Calculated properties

hfac adsorbed on Al/Cu-terminated θ-CuAl2(101), hfac: hexafluoroacetylacetonate
functional: optB88-vdW//rev-vdW-DF2
remark: the same calculation in rev-vdW-DF2 missed its lab check; the surface itself rearranges
formation energy relative to H₂O(g), CH₄(g), HF(g) and H₂(g): 7.05 eV

interstitial H near the interface of SiO2 on relaxed Si0.25Ge0.75(001), 0.4 Å into the Si0.25Ge0.75 from interface 1, bonded to 2 Si at charge +1, bonded to 1 Si at charge -1, Fermi level at the VBM of Si0.25Ge0.75, against H2 molecules
functional: HISS
remark: one site in one model; its rebonding leaves an atom further out short of a bond; not checked against measurements
formation energy of the defect with charge q = -1: 1.99 eV

Ti(CH3CH(CH2)O)(CH3CH(CH3)O)3 adsorbed on Si/Ti-terminated C54-TiSi2(131) (axes a < b < c)
functional: r²SCAN+rVV10//rev-vdW-DF2
remark: the same calculation in rev-vdW-DF2 missed its lab check
E_f (vs. Ti(s), CH₄(g), H₂O(g), H₂(g)): 1.47 eV

monatomic hydrogen adsorbed on the Si-terminated (112) facet of tetragonal-phase WSi₂ after adsorption of 7.2 oxygen atoms per square nanometer, A = 1.24 nm²
functional: r²SCAN+rVV10//rev-vdW-DF2
remark: the same calculation in rev-vdW-DF2 missed its lab check on clean surfaces; the surface itself rearranges; the layer rearranges into a lower form than its reference; the search may have missed a lower arrangement of the layer; may include a further rebuilding of the surface
H₂(g)-referenced formation energy: -0.54 eV
ΔE_ads relative to the clean surface (positive = weaker adsorption): 0.15 eV

H interstitial near the GeO₂–Ge(110) interface, 0.9 Å into the amorphous GeO2 from interface 2, bonded to 1 O at charge +1, bonded to 1 O at charge -1, Fermi level at the VBM of Ge, against H2 molecules
functional: HISS
remark: one site in one model; the H stays a proton, with its electrons on the stack's own atoms; not checked against measurements
formation energy of the defect with charge q = 0: 0.62 eV

CHCCH adsorbed on Rh(100)
functional: rev-vdW-DF2
remark: this method missed its lab check
ΔEf [CH₄(g)/H₂(g) reference]: 2.81 eV

AlCl₂ on Al-terminated Ni₂Al₃(101̄1)
functional: optB88-vdW//rev-vdW-DF2
remark: the same calculation in rev-vdW-DF2 missed its lab check
reaction energy of formation from solid aluminum, gaseous HCl and gaseous H₂: -3.68 eV

As-on-Ga substitution close to the Al₂O₃/In₀.₅Ga₀.₅As(110) heterointerface, 9.1 Å into the In0.5Ga0.5As from interface 2, the lower (110) face of In0.5Ga0.5As against Al2O3, at a site bonded to 4 As, Fermi level at the VBM of In0.5Ga0.5As, against grey As and α-Ga
functional: HSE06 hybrid DFT
remark: one site in one model; a hybrid's energy for a metal is a doubtful reference; not checked against measurements
formation energy of the defect with charge q = +2: 1.65 eV
formation energy of the defect with charge q = +1: 1.84 eV
formation energy of the defect with charge q = 0: 2.37 eV

N vacancy near the interface of SiO₂ on the polar faces of Al₀.₂₅Ga₀.₇₅N, 3.9 Å into the Al0.25Ga0.75N from interface 1, the metal face, (0001), of Al0.25Ga0.75N against SiO2, at a site bonded to 2 Al + 2 Ga, Fermi level at the VBM of Al0.25Ga0.75N, against N2 molecules
functional: HISS
remark: one site in one model; includes a wider rearrangement of the stack; not converged with the cell's size; an unsure charge correction; not checked against measurements
formation energy of the defect with charge q = +3: -0.52 eV

H interstitial near the Al₂O₃–Si(001) interface, 3.7 Å into the Si from interface 1, the upper (001) face of Si against Al2O3, bonded to 2 Si at charge +1, bonded to 1 Si at charge -1, Fermi level at the VBM of Si, against H2 molecules
functional: HISS
remark: one site in one model; not checked against measurements
formation energy of the defect with charge q = 0: 1.54 eV
formation energy of the defect with charge q = -1: 2.66 eV

an O vacancy near the interface of HfO2 on GaN(0001), 1.5 Å into the amorphous HfO2 from interface 2, the N face, (000-1), of GaN against HfO2, at a site bonded to 3 Hf, Fermi level at the VBM of GaN, against O2 molecules
functional: HISS
remark: one site in one model; not checked against measurements
formation energy of the defect with charge q = +1: 3.73 eV
formation energy of the defect with charge q = -1: 10.65 eV
formation energy of the defect with charge q = -2: 15.21 eV

interstitial H atom in amorphous InGaSnZnO of composition In:Ga:Sn:Zn = 2:1:1:2, mean over sites, Fermi level at the conduction band minimum, against ½H₂
functional: r2SCAN meta-GGA
remark: a learned potential made the glass; not checked against measurements
formation energy at charge +1: -1.03 eV
defect formation energy for q = -1, with only the hydride counted at q = -1: 1.43 eV

atomic Pt on Si-terminated PtSi(011) (b < a < c setting) with 10.1 Si per nm² preadsorbed, A = 1.58 nm²
functional: optB88-vdW//rev-vdW-DF2
remark: the same calculation in rev-vdW-DF2 missed its lab check on clean surfaces; the surface itself rearranges
formation energy referenced to solid Pt: -1.11 eV
ΔE_ads relative to the clean surface (positive = weaker adsorption): -1.60 eV

extra O atom at an interstitial site near the amorphous Al₂O₃/amorphous In₃GaZn₂O₈ interface, 2.5 Å into the amorphous In3GaZn2O8 from interface 2, bonded to 1 Ga + 2 In + 1 Zn at charge +1, bonded to 3 In + 1 Zn at charge -2, Fermi level at the VBM of amorphous In3GaZn2O8, against O2 molecules
functional: HSE06 hybrid DFT
remark: one site in one model; the defect moves or rebonds away from this site; not checked against measurements
formation energy of the defect with charge q = +1: 0.23 eV

H interstitial near the HfO₂–Ge(001) interface, 0.4 Å into the Ge from interface 2, the lower (001) face of Ge against HfO2, bonded to 1 O at charge +1, bonded to 1 O at charge -1, Fermi level at the VBM of Ge, against H2 molecules
functional: HISS
remark: one site in one model; includes a wider rearrangement of the stack; the H stays a proton, with its electrons on the stack's own atoms; its depth differs with its charge; not checked against measurements
formation energy of the defect with charge q = -1: 1.13 eV

SiH₂I on N(CH₃)₂-covered, Si-terminated NbSi₂(101̄2) (N(CH₃)₂ coverage 3.9 nm⁻²), A = 1.53 nm²
functional: optB88-vdW//rev-vdW-DF2
remark: the same calculation in rev-vdW-DF2 missed its lab check on clean surfaces; the layer rearranges into a higher form than its reference, and a lower one may exist
formation energy w.r.t. SiH₄(g) + HI(g) + H₂(g): -1.25 eV